First-principles data

Within HSE06 on r²SCAN geometries, the Si vacancy at the Lomer dislocation in Si in #227 (Burgers vector 1/2⟨110⟩, line along ⟨110⟩, glide plane (001), core structure: 5/7 ring, one defect per 15.4 Å of line) (remark: not checked against measurements; the crystal between the cell's cores is strongly sheared) is found to have a most stable charge state (at the core, Fermi level at mid-gap) of 0.00 e, a most stable charge state (in the bulk, Fermi level at mid-gap) of 0.00 e, a transition level above the bulk valence band (+2/+1, in the bulk) of 0.08 eV, a transition level above the bulk valence band (+1/0, in the bulk) of 0.12 eV, a transition level above the bulk valence band (0/-1, in the bulk) of 0.79 eV and a transition level above the bulk valence band (-1/-2, in the bulk) of 0.94 eV.